Simulation summary

LaAgO₂ (R3̄m, #166); r2SCANh; static dielectric constant ε_0: 11.1
Ca₅(BO₃)₃F (Cm, #8); r2SCAN meta-GGA; static dielectric constant ε_0: 10.4
CsRb₂Hf₃Ge₃TaO₁₆ (Cmc2₁, #36); r2SCANh; static dielectric constant ε_0: 14.1
Pb₇Sb₂F₂₀ (P1̄, #2); r2SCAN+rVV10; static dielectric constant ε_0: 27.7